Calculated properties

Crystal  Space group  Case  Method  Remark  Result
CSi3O8  C2/m  -  DFT-r2SCAN  -  hole mass (harmonic mean over directions) 1.520 m_e
Al3InO8Zn2  R-3m  pressurized to 4 GPa  DFT-r2SCAN  -  hole mass (harmonic mean over directions) 1.753 m_e
ordered Ge2.5Si0.5N4  F-43m  under uniaxial strain of +4.5% in the [111] direction  GLLB-SC  -  hole mass (harmonic mean over directions) 1.247 m_e
InGaO3  R32  -2.4% biaxial strain in the (0001) plane  DFT-PBE  doubtful  hole mass (harmonic mean over directions) 2.304 m_e; energy relative to the unstrained cell 15.68 meV/atom
BN2Na3  P2_1/c  biaxial ε_∥ = +0.8%, (100) plane  rev-vdW-DF2  -  hole mass (harmonic mean over directions) 3.379 m_e
boron nitride (BN)  P-6m2  biaxial ε_∥ = +1%, (0001) plane  rev-vdW-DF2  doubtful  hole mass (harmonic mean over directions) 0.932 m_e
InN3Y2  P-3m1  -  DFT-PBEsol  doubtful  hole mass (harmonic mean over directions) 0.552 m_e
AlN4Sc2Y  C2  -  DFT-PBEsol  doubtful: the gap is so narrow that the bands may be inverted  hole mass (harmonic mean over directions) 0.319 m_e
ordered MoSe0.5Te1.5  P-3m1  ordered P-3m1 structure with 20% unlike-atom pairs  TASK  -  hole mass (harmonic mean over directions) 1.037 m_e
HfO8SiZr2  P-42m  pressurized to 7.5 GPa  DFT-PBE  doubtful  hole mass (harmonic mean over directions) 2.658 m_e
brannerite-type cadmium metavanadate  -  biaxial ε_∥ = +1%, (010) plane  revPBE  -  hole mass (harmonic mean over directions) 1.166 m_e
GaInS2Te  Imm2  -  DFT-r2SCAN  doubtful  hole mass (harmonic mean over directions) 0.667 m_e
ordered AlP0.5As0.5  R3m  -  DFT-PBEsol  -  hole mass (harmonic mean over directions) 0.278 m_e; shear modulus (Hill average) 42.48 GPa; Young's modulus (Hill average) 108.1 GPa; elastic constant C11 144.2 GPa; elastic constant C12 51.21 GPa
Ba2O9SrZr3  P-3m1  -  DFT-PBE  doubtful  hole mass (harmonic mean over directions) 1.248 m_e
O13Pb4Sb2Zr2  Imm2  under uniaxial strain of -1.2% in the [100] direction  rSCAN  doubtful  hole mass (harmonic mean over directions) 0.961 m_e
cesium niobate (CsNbO3)  R3m  -  DFT-PBEsol  -  hole mass (harmonic mean over directions) 2.252 m_e